Relaxed structures from a DFT study of Cu substituting for Ni at the coincidence interface of NiAl(110) with Si-terminated 3C-SiC(111)

They can include metastable forms and reference structures, such as a clean host or a free molecule. Learned potentials proposed many of the starting structures, and made any amorphous part.

A slab (Al60C56CuNi59Si56, net moment 1.9 μB), relaxed in r2SCAN with the first 48 atoms held:
232
Lattice="0 8.0993 0 -14.3177 0 0 0 0 33.24" pbc="T T F"
Si -14.271 0.016 14.029
Si -2.995 0.574 14.04
Si -0.983 2.911 14
Si -4.018 3.498 13.998
Si -13.252 5.197 14.044
Si -1.98 5.768 14.022
Si -5.034 6.35 14.031
Si -8.126 6.944 14.022
Si -6.059 1.154 14.105
Si -9.154 1.729 14.142
Si -12.248 2.318 14.051
Si -7.07 4.089 14.058
Si -10.185 4.643 14.057
Si -11.228 7.547 14.056
C -2.678 2.324 14.635
C -5.705 2.917 14.592
C -0.622 4.632 14.622
C -3.672 5.217 14.618
C -12.92 6.954 14.571
C -1.64 7.537 14.625
C -4.682 0.003 14.721
C -10.888 1.192 14.744
C -13.958 1.771 14.692
C -8.787 3.513 14.713
C -11.867 4.051 14.686
C -6.752 5.821 14.674
C -9.829 6.373 14.699
C -7.776 0.564 14.789
Al -10.721 2.905 16.445
Ni -0.546 0.825 16.458
Ni -3.714 1.017 16.47
Al -13.605 2.851 16.503
Al -2.242 3.004 16.506
Al -5.167 3.062 16.527
Ni -9.293 4.966 16.465
Al -13.447 6.874 16.506
Al -2.092 6.977 16.52
Al -7.948 3.015 16.563
Ni -12.108 4.766 16.646
Ni -0.666 4.854 16.634
Ni -3.642 5.084 16.633
Ni -6.503 5.178 16.638
Al -10.624 6.894 16.598
Al -7.863 7.052 16.592
Al -5.022 7.127 16.579
Ni -11.882 0.852 16.651
Ni -6.678 0.978 16.685
Ni -9.283 0.918 16.761
Si -3.042 0.544 6.503
Si -6.114 1.131 6.516
Si -9.178 1.706 6.528
Si -12.237 2.282 6.519
Si -0.994 2.859 6.506
Si -4.072 3.437 6.51
Si -7.138 4.016 6.525
Si -10.19 4.599 6.531
Si -13.257 5.172 6.514
Si -2.015 5.748 6.501
Si -5.091 6.333 6.505
Si -8.151 6.918 6.521
Si -11.214 7.489 6.521
Si -14.285 8.065 6.508
C -7.808 0.56 7.127
C -10.874 1.133 7.128
C -13.941 1.711 7.105
C -2.697 2.289 7.099
C -5.767 2.871 7.122
C -8.83 3.446 7.138
C -11.889 4.025 7.123
C -0.642 4.604 7.1
C -3.718 5.184 7.097
C -6.787 5.762 7.114
C -9.846 6.344 7.126
C -12.915 6.919 7.112
C -1.67 7.494 7.098
C -4.743 8.077 7.103
Si -7.803 0.567 9.03
Si -10.869 1.142 9.029
Si -13.94 1.717 9.008
Si -2.695 2.297 9.003
Si -5.763 2.876 9.026
Si -8.825 3.453 9.04
Si -11.887 4.032 9.027
Si -0.64 4.612 9.003
Si -3.714 5.192 9.002
Si -6.781 5.771 9.017
Si -9.844 6.352 9.029
Si -12.912 6.924 9.015
Si -1.666 7.501 9.002
Si -4.738 8.083 9.008
C -12.57 0.569 9.635
C -1.327 1.146 9.614
C -4.396 1.723 9.63
C -13.591 3.458 9.624
C -2.343 4.042 9.606
C -5.413 4.623 9.627
C -8.479 5.201 9.644
C -11.542 5.778 9.641
C -0.294 6.355 9.621
C -3.368 6.934 9.617
C -6.436 7.513 9.635
C -7.46 2.304 9.663
C -10.523 2.88 9.661
C -9.501 8.097 9.652
Si -9.499 0.006 11.548
Si -12.574 0.575 11.531
Si -1.327 1.154 11.508
Si -4.392 1.73 11.53
Si -13.593 3.47 11.518
Si -2.34 4.054 11.498
Si -5.406 4.628 11.522
Si -8.472 5.2 11.538
Si -11.544 5.78 11.539
Si -0.29 6.361 11.521
Si -3.358 6.942 11.515
Si -6.424 7.523 11.531
Si -7.451 2.308 11.569
Si -10.519 2.886 11.562
C -14.276 0.018 12.131
C -3.024 0.584 12.138
C -0.979 2.897 12.112
C -4.033 3.479 12.107
C -13.239 5.202 12.133
C -1.99 5.793 12.117
C -5.059 6.376 12.136
C -8.13 6.952 12.149
C -6.09 1.149 12.181
C -9.153 1.736 12.216
C -12.23 2.316 12.16
C -7.105 4.06 12.155
C -10.17 4.632 12.163
C -11.193 7.531 12.161
Al -2.14 0.929 18.431
Ni -0.651 6.975 18.449
Al -13.557 0.883 18.497
Al -5.039 0.974 18.532
Ni -0.726 2.918 18.513
Ni -6.504 3.006 18.52
Ni -3.636 2.978 18.471
Al -2.143 4.976 18.546
Ni -12.105 6.945 18.514
Ni -3.557 7.025 18.527
Ni -12.137 2.878 18.554
Ni -9.331 2.943 18.555
Al -13.569 4.926 18.567
Al -10.703 4.938 18.572
Al -7.901 4.997 18.58
Al -5.036 5.018 18.58
Ni -9.277 7.005 18.619
Ni -6.454 7.058 18.615
Al -10.704 0.901 18.679
Al -7.896 0.952 18.699
Ni -3.559 0.92 20.496
Ni -0.716 0.937 20.485
Al -2.153 2.943 20.543
Al -2.122 7.008 20.545
Ni -12.193 0.936 20.596
Ni -6.412 0.912 20.613
Al -13.607 2.942 20.569
Al -10.738 2.951 20.616
Al -7.872 2.96 20.614
Al -5.009 2.953 20.568
Ni -12.17 4.967 20.579
Ni -9.306 4.98 20.586
Ni -6.436 4.985 20.589
Ni -3.563 4.974 20.577
Ni -0.713 4.972 20.571
Al -13.595 6.998 20.557
Al -10.744 6.991 20.623
Al -7.866 6.999 20.648
Al -4.984 7.007 20.595
Ni -9.306 0.922 20.704
Al -13.628 0.926 22.587
Al -10.776 0.928 22.627
Al -7.832 0.927 22.633
Al -4.971 0.927 22.596
Al -2.139 0.926 22.554
Ni -9.305 2.944 22.646
Ni -6.417 2.942 22.627
Ni -12.188 2.953 22.639
Ni -3.559 2.957 22.606
Ni -0.719 2.957 22.617
Al -13.605 4.979 22.597
Al -10.743 4.978 22.615
Al -7.865 4.973 22.619
Al -4.994 4.972 22.602
Al -2.138 4.976 22.594
Ni -12.19 7.012 22.632
Ni -3.556 6.993 22.623
Ni -0.719 6.996 22.603
Ni -9.307 7.01 22.667
Ni -6.414 6.998 22.657
Ni -12.199 0.927 24.632
Ni -6.404 0.923 24.634
Ni -3.547 0.926 24.605
Ni -0.732 0.928 24.603
Al -13.618 2.947 24.646
Al -4.986 2.949 24.638
Al -2.143 2.953 24.634
Ni -12.202 4.97 24.622
Ni -9.304 4.976 24.621
Ni -6.402 4.982 24.623
Ni -3.56 4.979 24.62
Ni -0.718 4.969 24.621
Al -13.617 7.002 24.64
Al -2.135 6.997 24.636
Cu -9.306 0.921 24.682
Al -10.761 2.977 24.656
Al -7.84 2.978 24.651
Al -10.77 6.971 24.658
Al -7.842 6.974 24.666
Al -4.98 7.004 24.652
Ni -12.186 2.944 26.563
Ni -9.299 2.945 26.561
Ni -6.416 2.948 26.557
Ni -3.565 2.954 26.555
Ni -0.724 2.951 26.561
Ni -12.19 7.002 26.564
Ni -9.309 7.005 26.567
Ni -6.414 7.006 26.569
Ni -3.554 6.999 26.563
Ni -0.718 6.997 26.559
Al -4.981 0.927 26.749
Al -2.141 0.926 26.749
Al -13.605 4.973 26.749
Al -10.745 4.974 26.739
Al -7.859 4.975 26.738
Al -4.996 4.976 26.747
Al -2.141 4.974 26.745
Al -13.62 0.925 26.751
Al -10.764 0.926 26.806
Al -7.84 0.927 26.803

A slab (Al60C56CuNi59Si56, net moment 1.1 μB), relaxed in r2SCAN with the first 48 atoms held:
232
Lattice="0 8.0993 0 -14.3177 0 0 0 0 33.24" pbc="T T F"
Si -14.271 0.016 14.029
Si -2.995 0.574 14.04
Si -0.983 2.911 14
Si -4.018 3.498 13.998
Si -13.252 5.197 14.044
Si -1.98 5.768 14.022
Si -5.034 6.35 14.031
Si -8.126 6.944 14.022
Si -6.059 1.154 14.105
Si -9.154 1.729 14.142
Si -12.248 2.318 14.051
Si -7.07 4.089 14.058
Si -10.185 4.643 14.057
Si -11.228 7.547 14.056
C -2.678 2.324 14.635
C -5.705 2.917 14.592
C -0.622 4.632 14.622
C -3.672 5.217 14.618
C -12.92 6.954 14.571
C -1.64 7.537 14.625
C -4.682 0.003 14.721
C -10.888 1.192 14.744
C -13.958 1.771 14.692
C -8.787 3.513 14.713
C -11.867 4.051 14.686
C -6.752 5.821 14.674
C -9.829 6.373 14.699
C -7.776 0.564 14.789
Al -10.721 2.905 16.445
Ni -0.546 0.825 16.458
Ni -3.714 1.017 16.47
Al -13.605 2.851 16.503
Al -2.242 3.004 16.506
Al -5.167 3.062 16.527
Ni -9.293 4.966 16.465
Al -13.447 6.874 16.506
Al -2.092 6.977 16.52
Al -7.948 3.015 16.563
Ni -12.108 4.766 16.646
Ni -0.666 4.854 16.634
Ni -3.642 5.084 16.633
Ni -6.503 5.178 16.638
Al -10.624 6.894 16.598
Al -7.863 7.052 16.592
Al -5.022 7.127 16.579
Ni -11.882 0.852 16.651
Ni -6.678 0.978 16.685
Ni -9.283 0.918 16.761
Cu -0.313 6.343 4.774
Si -3.027 0.528 6.53
Si -6.111 1.132 6.511
Si -9.179 1.707 6.524
Si -12.242 2.277 6.504
Si -0.992 2.863 6.521
Si -4.063 3.435 6.501
Si -7.139 4.019 6.515
Si -10.199 4.608 6.511
Si -13.312 5.221 6.482
Si -1.944 5.776 6.469
Si -5.085 6.337 6.495
Si -8.152 6.921 6.516
Si -11.235 7.485 6.543
Si -14.301 7.996 6.48
C -3.685 5.194 7.039
C -7.807 0.563 7.122
C -10.876 1.135 7.121
C -13.946 1.676 7.056
C -2.696 2.285 7.096
C -5.764 2.875 7.113
C -8.837 3.451 7.124
C -11.919 4.041 7.065
C -6.783 5.764 7.105
C -9.849 6.348 7.121
C -4.741 8.078 7.102
C -0.645 4.585 7.158
C -12.907 6.92 7.177
C -1.676 7.499 7.173
Si -7.803 0.568 9.026
Si -10.872 1.143 9.024
Si -13.94 1.704 8.989
Si -2.694 2.295 9.004
Si -5.761 2.878 9.017
Si -8.826 3.457 9.028
Si -11.898 4.038 8.999
Si -0.641 4.606 9.027
Si -3.7 5.197 8.977
Si -6.779 5.773 9.009
Si -9.846 6.352 9.026
Si -12.91 6.923 9.045
Si -1.667 7.501 9.036
Si -4.737 8.082 9.009
C -12.569 0.572 9.642
C -1.324 1.151 9.622
C -4.397 1.723 9.627
C -10.528 2.886 9.642
C -13.588 3.447 9.615
C -2.348 4.041 9.61
C -5.405 4.627 9.609
C -8.477 5.203 9.638
C -11.539 5.772 9.645
C -0.294 6.351 9.648
C -3.373 6.931 9.625
C -6.437 7.514 9.631
C -9.502 8.098 9.648
C -7.46 2.307 9.655
Si -9.5 0.006 11.545
Si -12.573 0.578 11.533
Si -1.325 1.158 11.511
Si -4.392 1.73 11.528
Si -13.589 3.466 11.513
Si -2.344 4.054 11.5
Si -5.402 4.63 11.513
Si -8.471 5.2 11.533
Si -11.541 5.775 11.539
Si -0.29 6.359 11.533
Si -3.362 6.939 11.519
Si -6.426 7.523 11.529
Si -7.452 2.309 11.563
Si -10.521 2.889 11.553
C -14.275 0.019 12.136
C -3.024 0.584 12.138
C -0.978 2.9 12.113
C -4.035 3.478 12.107
C -7.103 4.062 12.15
C -13.236 5.198 12.135
C -1.992 5.792 12.122
C -5.062 6.376 12.137
C -8.13 6.953 12.147
C -6.091 1.149 12.179
C -9.154 1.738 12.21
C -12.228 2.317 12.161
C -10.167 4.63 12.163
C -11.193 7.529 12.16
Al -2.138 0.928 18.434
Al -13.558 0.881 18.501
Al -5.037 0.973 18.534
Ni -0.725 2.917 18.51
Ni -6.503 3.007 18.519
Ni -3.634 2.978 18.47
Al -2.139 4.977 18.55
Ni -12.11 6.945 18.518
Ni -3.551 7.025 18.534
Ni -0.652 6.976 18.459
Ni -12.141 2.878 18.552
Ni -9.335 2.94 18.55
Al -13.573 4.927 18.57
Al -10.706 4.939 18.573
Al -7.904 4.997 18.579
Al -5.033 5.019 18.579
Ni -9.282 7.007 18.614
Ni -6.45 7.058 18.614
Al -10.71 0.9 18.678
Al -7.895 0.951 18.696
Ni -3.553 0.918 20.498
Ni -0.716 0.944 20.496
Al -2.155 2.943 20.542
Ni -12.191 0.933 20.605
Ni -6.418 0.91 20.617
Al -13.605 2.941 20.568
Al -10.739 2.951 20.61
Al -7.874 2.961 20.606
Al -5.009 2.952 20.563
Ni -12.177 4.968 20.579
Ni -9.311 4.982 20.584
Ni -6.434 4.986 20.582
Ni -3.558 4.977 20.579
Ni -0.713 4.966 20.586
Al -13.605 6.999 20.579
Al -10.753 6.99 20.625
Al -7.869 6.998 20.635
Al -4.977 7.008 20.599
Al -2.112 7.008 20.568
Ni -9.31 0.92 20.691
Al -13.626 0.923 22.596
Al -10.761 0.923 22.634
Al -7.849 0.927 22.637
Al -4.974 0.923 22.588
Al -2.139 0.923 22.566
Ni -9.305 2.938 22.637
Ni -6.42 2.941 22.617
Ni -12.183 2.951 22.63
Ni -3.566 2.955 22.598
Ni -0.719 2.955 22.613
Al -13.602 4.979 22.61
Al -10.742 4.978 22.606
Al -7.869 4.969 22.607
Al -4.998 4.973 22.596
Al -2.139 4.975 22.606
Ni -9.303 7.011 22.645
Ni -6.42 6.996 22.638
Ni -12.209 7.009 22.658
Ni -3.54 6.992 22.651
Ni -0.719 6.991 22.678
Ni -12.183 0.909 24.622
Ni -9.301 0.925 24.631
Ni -6.417 0.925 24.626
Ni -3.564 0.907 24.597
Ni -0.725 0.946 24.604
Al -13.598 2.948 24.642
Al -10.742 2.95 24.639
Al -7.861 2.951 24.633
Al -4.994 2.951 24.623
Al -2.158 2.95 24.631
Ni -0.715 4.949 24.624
Ni -12.17 4.986 24.613
Ni -9.301 4.972 24.61
Ni -6.43 4.978 24.612
Ni -3.575 4.994 24.614
Al -10.723 6.997 24.63
Al -7.864 6.998 24.638
Al -5.013 7 24.626
Al -2.105 6.998 24.749
Al -13.643 6.997 24.752
Ni -9.292 2.947 26.543
Ni -6.434 2.951 26.541
Ni -3.616 2.954 26.544
Ni -12.067 6.998 26.547
Ni -3.674 6.999 26.547
Ni -12.132 2.945 26.552
Ni -0.721 2.951 26.571
Ni -9.277 7.003 26.552
Ni -6.456 7.004 26.555
Al -13.569 0.937 26.691
Al -7.863 0.931 26.744
Al -2.188 0.939 26.688
Al -13.556 4.96 26.69
Al -7.868 4.97 26.739
Al -2.185 4.963 26.688
Al -10.717 0.928 26.758
Al -5.017 0.929 26.758
Al -10.711 4.971 26.752
Al -5.029 4.973 26.754

A slab (Al60C56CuNi59Si56, net moment 13.5 μB), relaxed in r2SCAN with the first 48 atoms held:
232
Lattice="0 8.0993 0 -14.3177 0 0 0 0 33.24" pbc="T T F"
Si -14.271 0.016 14.029
Si -2.995 0.574 14.04
Si -0.983 2.911 14
Si -4.018 3.498 13.998
Si -13.252 5.197 14.044
Si -1.98 5.768 14.022
Si -5.034 6.35 14.031
Si -8.126 6.944 14.022
Si -6.059 1.154 14.105
Si -9.154 1.729 14.142
Si -12.248 2.318 14.051
Si -7.07 4.089 14.058
Si -10.185 4.643 14.057
Si -11.228 7.547 14.056
C -2.678 2.324 14.635
C -5.705 2.917 14.592
C -0.622 4.632 14.622
C -3.672 5.217 14.618
C -12.92 6.954 14.571
C -1.64 7.537 14.625
C -4.682 0.003 14.721
C -10.888 1.192 14.744
C -13.958 1.771 14.692
C -8.787 3.513 14.713
C -11.867 4.051 14.686
C -6.752 5.821 14.674
C -9.829 6.373 14.699
C -7.776 0.564 14.789
Al -10.721 2.905 16.445
Ni -0.546 0.825 16.458
Ni -3.714 1.017 16.47
Al -13.605 2.851 16.503
Al -2.242 3.004 16.506
Al -5.167 3.062 16.527
Ni -9.293 4.966 16.465
Al -13.447 6.874 16.506
Al -2.092 6.977 16.52
Al -7.948 3.015 16.563
Ni -12.108 4.766 16.646
Ni -0.666 4.854 16.634
Ni -3.642 5.084 16.633
Ni -6.503 5.178 16.638
Al -10.624 6.894 16.598
Al -7.863 7.052 16.592
Al -5.022 7.127 16.579
Ni -11.882 0.852 16.651
Ni -6.678 0.978 16.685
Ni -9.283 0.918 16.761
Si -3.042 0.544 6.5
Si -6.113 1.128 6.512
Si -9.175 1.709 6.521
Si -12.237 2.284 6.515
Si -0.993 2.858 6.503
Si -4.07 3.438 6.506
Si -7.136 4.019 6.519
Si -10.193 4.599 6.524
Si -13.256 5.174 6.51
Si -2.016 5.751 6.498
Si -5.09 6.333 6.503
Si -8.154 6.916 6.517
Si -11.215 7.493 6.516
Si -14.284 8.065 6.504
C -7.809 0.558 7.125
C -10.873 1.136 7.125
C -13.941 1.709 7.106
C -2.697 2.289 7.099
C -5.767 2.87 7.12
C -8.83 3.448 7.134
C -11.892 4.026 7.123
C -0.644 4.603 7.098
C -3.719 5.183 7.098
C -6.787 5.764 7.114
C -9.85 6.344 7.125
C -12.915 6.918 7.112
C -1.67 7.495 7.097
C -4.742 8.076 7.104
Si -7.803 0.566 9.028
Si -10.869 1.142 9.027
Si -13.94 1.716 9.009
Si -2.695 2.296 9.003
Si -5.763 2.876 9.024
Si -8.824 3.454 9.037
Si -11.888 4.032 9.027
Si -0.64 4.611 9.002
Si -3.714 5.191 9.002
Si -6.781 5.772 9.017
Si -9.845 6.351 9.027
Si -12.912 6.924 9.015
Si -1.667 7.501 9.002
Si -4.737 8.082 9.008
C -12.569 0.569 9.634
C -1.327 1.146 9.613
C -4.396 1.723 9.628
C -13.592 3.458 9.622
C -2.342 4.041 9.605
C -5.414 4.623 9.625
C -8.479 5.202 9.642
C -11.542 5.778 9.64
C -0.294 6.355 9.619
C -3.367 6.933 9.616
C -6.436 7.514 9.633
C -9.501 8.096 9.649
C -7.46 2.304 9.659
C -10.522 2.881 9.658
Si -9.499 0.006 11.547
Si -12.573 0.575 11.53
Si -1.327 1.154 11.508
Si -4.392 1.73 11.529
Si -13.593 3.47 11.517
Si -2.339 4.053 11.498
Si -5.406 4.628 11.521
Si -8.472 5.2 11.536
Si -11.544 5.78 11.538
Si -0.29 6.361 11.52
Si -3.358 6.941 11.515
Si -6.425 7.523 11.53
Si -7.451 2.308 11.567
Si -10.519 2.886 11.561
C -14.276 0.018 12.129
C -3.024 0.584 12.137
C -0.978 2.897 12.111
C -4.033 3.479 12.106
C -13.238 5.202 12.132
C -1.989 5.793 12.116
C -5.059 6.376 12.135
C -8.129 6.953 12.147
C -6.089 1.149 12.18
C -9.153 1.736 12.214
C -12.23 2.316 12.158
C -7.105 4.06 12.154
C -10.169 4.632 12.162
C -11.192 7.531 12.16
Al -2.14 0.927 18.434
Al -13.556 0.882 18.501
Al -5.04 0.973 18.535
Ni -0.726 2.916 18.513
Ni -6.505 3.006 18.519
Ni -3.636 2.977 18.471
Al -2.142 4.975 18.549
Ni -12.106 6.944 18.515
Ni -3.556 7.025 18.53
Ni -0.651 6.975 18.455
Ni -12.137 2.877 18.554
Ni -9.332 2.939 18.551
Al -13.57 4.925 18.569
Al -10.703 4.937 18.573
Al -7.903 4.996 18.581
Al -5.035 5.018 18.58
Ni -9.278 7.006 18.615
Ni -6.453 7.057 18.616
Al -10.707 0.899 18.678
Al -7.895 0.951 18.698
Ni -3.559 0.916 20.501
Ni -0.715 0.937 20.493
Al -2.155 2.941 20.543
Ni -12.185 0.933 20.606
Ni -6.421 0.908 20.623
Al -13.604 2.939 20.569
Al -10.738 2.949 20.614
Al -5.011 2.95 20.566
Al -7.874 2.958 20.608
Ni -12.171 4.965 20.579
Ni -9.308 4.978 20.589
Ni -6.436 4.983 20.587
Ni -3.564 4.973 20.58
Ni -0.712 4.968 20.58
Al -13.597 6.997 20.565
Al -10.744 6.988 20.62
Al -7.868 6.996 20.646
Al -4.986 7.006 20.595
Al -2.119 7.006 20.554
Ni -9.307 0.919 20.696
Al -13.624 0.922 22.593
Al -10.759 0.924 22.643
Al -7.85 0.922 22.645
Al -4.976 0.923 22.597
Al -2.139 0.922 22.563
Ni -12.188 2.949 22.637
Ni -9.302 2.936 22.638
Ni -6.422 2.938 22.617
Ni -3.56 2.953 22.604
Ni -0.719 2.953 22.607
Al -13.602 4.975 22.606
Al -10.741 4.973 22.614
Al -7.868 4.969 22.615
Al -4.999 4.967 22.604
Al -2.139 4.972 22.602
Ni -12.186 7.007 22.632
Ni -3.561 6.989 22.625
Ni -0.718 6.99 22.625
Ni -9.31 7.008 22.661
Ni -6.413 6.993 22.654
Ni -12.188 0.918 24.633
Ni -9.302 0.918 24.639
Ni -6.416 0.917 24.632
Ni -3.56 0.916 24.608
Ni -0.723 0.925 24.609
Al -13.605 2.946 24.645
Al -10.735 2.948 24.641
Al -7.86 2.949 24.641
Al -5.001 2.948 24.625
Al -2.149 2.947 24.634
Ni -12.175 4.971 24.624
Ni -9.302 4.975 24.617
Ni -6.429 4.98 24.619
Ni -3.569 4.98 24.623
Ni -0.715 4.964 24.63
Al -13.607 6.994 24.649
Al -2.139 6.996 24.646
Al -10.746 6.994 24.662
Al -7.864 6.995 24.654
Al -4.99 6.997 24.659
Ni -6.429 2.947 26.548
Ni -3.615 2.948 26.547
Ni -12.132 2.942 26.555
Ni -9.296 2.943 26.55
Ni -0.721 2.947 26.555
Ni -12.186 6.995 26.568
Ni -9.289 6.999 26.564
Ni -6.443 6.999 26.566
Ni -3.554 6.995 26.568
Al -7.862 0.927 26.749
Al -5.002 0.914 26.75
Al -13.58 0.965 26.739
Al -2.174 0.965 26.735
Al -13.567 4.925 26.737
Al -2.175 4.926 26.735
Al -10.724 4.978 26.745
Al -7.868 4.967 26.744
Al -5.014 4.98 26.747
Cu -0.714 6.992 26.713
Al -10.731 0.913 26.751

A slab (Al60C56CuNi59Si56, net moment 12.6 μB), relaxed in r2SCAN with the first 48 atoms held:
232
Lattice="0 8.0993 0 -14.3177 0 0 0 0 33.24" pbc="T T F"
Si -14.271 0.016 14.029
Si -2.995 0.574 14.04
Si -0.983 2.911 14
Si -4.018 3.498 13.998
Si -13.252 5.197 14.044
Si -1.98 5.768 14.022
Si -5.034 6.35 14.031
Si -8.126 6.944 14.022
Si -6.059 1.154 14.105
Si -9.154 1.729 14.142
Si -12.248 2.318 14.051
Si -7.07 4.089 14.058
Si -10.185 4.643 14.057
Si -11.228 7.547 14.056
C -2.678 2.324 14.635
C -5.705 2.917 14.592
C -0.622 4.632 14.622
C -3.672 5.217 14.618
C -12.92 6.954 14.571
C -1.64 7.537 14.625
C -4.682 0.003 14.721
C -10.888 1.192 14.744
C -13.958 1.771 14.692
C -8.787 3.513 14.713
C -11.867 4.051 14.686
C -6.752 5.821 14.674
C -9.829 6.373 14.699
C -7.776 0.564 14.789
Al -10.721 2.905 16.445
Ni -0.546 0.825 16.458
Ni -3.714 1.017 16.47
Al -13.605 2.851 16.503
Al -2.242 3.004 16.506
Al -5.167 3.062 16.527
Ni -9.293 4.966 16.465
Al -13.447 6.874 16.506
Al -2.092 6.977 16.52
Al -7.948 3.015 16.563
Ni -12.108 4.766 16.646
Ni -0.666 4.854 16.634
Ni -3.642 5.084 16.633
Ni -6.503 5.178 16.638
Al -10.624 6.894 16.598
Al -7.863 7.052 16.592
Al -5.022 7.127 16.579
Ni -11.882 0.852 16.651
Ni -6.678 0.978 16.685
Ni -9.283 0.918 16.761
Cu -0.295 6.334 4.77
Si -3.031 0.535 6.528
Si -6.11 1.13 6.512
Si -9.176 1.71 6.519
Si -12.245 2.28 6.497
Si -0.994 2.862 6.52
Si -4.062 3.438 6.498
Si -7.135 4.022 6.514
Si -10.198 4.606 6.511
Si -13.31 5.22 6.481
Si -1.949 5.772 6.47
Si -5.082 6.338 6.493
Si -8.154 6.919 6.515
Si -11.228 7.49 6.539
Si -14.297 7.996 6.476
C -3.688 5.193 7.05
C -7.808 0.562 7.122
C -10.876 1.141 7.12
C -13.948 1.677 7.058
C -2.698 2.287 7.101
C -5.763 2.874 7.112
C -8.834 3.453 7.125
C -11.918 4.042 7.068
C -6.781 5.767 7.106
C -9.849 6.346 7.123
C -4.742 8.077 7.106
C -0.646 4.584 7.155
C -12.903 6.922 7.172
C -1.679 7.5 7.16
Si -7.804 0.567 9.026
Si -10.872 1.145 9.024
Si -13.941 1.704 8.99
Si -2.694 2.296 9.007
Si -5.761 2.877 9.018
Si -8.826 3.457 9.029
Si -11.898 4.038 9
Si -0.641 4.606 9.026
Si -3.701 5.196 8.981
Si -6.779 5.773 9.01
Si -9.846 6.351 9.027
Si -12.909 6.924 9.041
Si -1.669 7.502 9.03
Si -4.737 8.081 9.011
C -12.569 0.572 9.64
C -1.324 1.15 9.62
C -4.397 1.723 9.627
C -10.528 2.887 9.642
C -13.588 3.447 9.615
C -2.347 4.041 9.612
C -5.406 4.626 9.61
C -8.476 5.203 9.638
C -11.539 5.772 9.644
C -0.294 6.352 9.643
C -3.372 6.931 9.624
C -6.437 7.514 9.632
C -9.503 8.098 9.646
C -7.46 2.307 9.654
Si -9.5 0.007 11.545
Si -12.573 0.578 11.532
Si -1.325 1.157 11.511
Si -4.392 1.73 11.529
Si -13.589 3.466 11.513
Si -2.343 4.054 11.501
Si -5.402 4.629 11.514
Si -8.471 5.2 11.534
Si -11.541 5.775 11.539
Si -0.29 6.36 11.53
Si -3.361 6.939 11.519
Si -6.426 7.523 11.53
Si -7.451 2.309 11.563
Si -10.52 2.889 11.553
C -14.275 0.019 12.134
C -3.024 0.584 12.137
C -0.977 2.899 12.112
C -4.035 3.478 12.107
C -7.103 4.061 12.15
C -13.237 5.199 12.134
C -1.992 5.793 12.121
C -5.062 6.376 12.136
C -8.13 6.953 12.146
C -6.091 1.149 12.179
C -9.154 1.738 12.21
C -12.227 2.317 12.16
C -10.167 4.631 12.162
C -11.193 7.529 12.159
Al -2.138 0.927 18.434
Al -13.558 0.88 18.501
Al -5.037 0.972 18.534
Ni -0.725 2.915 18.509
Ni -6.503 3.006 18.52
Ni -3.634 2.977 18.469
Al -2.139 4.976 18.55
Ni -12.11 6.944 18.519
Ni -3.551 7.024 18.535
Ni -0.652 6.975 18.46
Ni -12.141 2.877 18.551
Ni -9.335 2.938 18.551
Al -13.573 4.926 18.57
Al -10.706 4.937 18.573
Al -7.904 4.996 18.579
Al -5.032 5.018 18.58
Ni -9.282 7.006 18.614
Ni -6.449 7.057 18.614
Al -10.71 0.898 18.678
Al -7.895 0.95 18.696
Ni -3.552 0.915 20.499
Ni -0.716 0.942 20.495
Al -2.155 2.94 20.542
Ni -12.192 0.93 20.605
Ni -6.417 0.907 20.617
Al -13.605 2.938 20.568
Al -10.74 2.948 20.61
Al -5.009 2.949 20.563
Al -7.875 2.958 20.606
Ni -12.178 4.966 20.579
Ni -9.311 4.979 20.584
Ni -6.434 4.984 20.582
Ni -3.557 4.974 20.58
Ni -0.713 4.963 20.587
Al -13.606 6.996 20.581
Al -10.754 6.988 20.625
Al -7.868 6.995 20.635
Al -4.976 7.005 20.599
Al -2.112 7.005 20.57
Ni -9.31 0.917 20.69
Al -13.626 0.918 22.597
Al -10.761 0.919 22.634
Al -7.849 0.922 22.636
Al -4.974 0.919 22.588
Al -2.138 0.919 22.566
Ni -12.183 2.947 22.629
Ni -9.305 2.934 22.637
Ni -6.42 2.936 22.617
Ni -3.566 2.951 22.597
Ni -0.719 2.951 22.613
Al -13.603 4.974 22.611
Al -10.742 4.974 22.606
Al -7.869 4.965 22.606
Al -4.998 4.969 22.596
Al -2.139 4.97 22.607
Ni -9.303 7.006 22.645
Ni -6.42 6.992 22.637
Ni -12.21 7.005 22.66
Ni -3.539 6.987 22.652
Ni -0.72 6.986 22.684
Ni -12.182 0.904 24.622
Ni -9.3 0.92 24.631
Ni -6.418 0.92 24.625
Ni -3.565 0.902 24.597
Ni -0.725 0.941 24.608
Al -13.597 2.943 24.642
Al -10.741 2.946 24.639
Al -7.861 2.947 24.633
Al -4.995 2.946 24.622
Al -2.158 2.945 24.631
Ni -0.715 4.943 24.627
Ni -12.169 4.981 24.613
Ni -9.3 4.968 24.61
Ni -6.431 4.973 24.611
Ni -3.576 4.989 24.614
Al -10.723 6.992 24.63
Al -7.864 6.993 24.637
Al -5.014 6.995 24.627
Al -13.643 6.992 24.755
Al -2.105 6.993 24.752
Ni -9.292 2.941 26.543
Ni -6.434 2.946 26.541
Ni -3.618 2.949 26.543
Ni -12.066 6.993 26.548
Ni -3.676 6.993 26.549
Ni -12.131 2.94 26.552
Ni -0.721 2.945 26.57
Ni -9.277 6.998 26.552
Ni -6.457 6.998 26.555
Al -13.568 0.933 26.691
Al -7.864 0.926 26.745
Al -2.189 0.935 26.688
Al -13.555 4.954 26.69
Al -7.868 4.965 26.74
Al -2.187 4.956 26.688
Al -10.716 0.923 26.758
Al -5.018 0.924 26.758
Al -10.71 4.965 26.753
Al -5.03 4.968 26.755
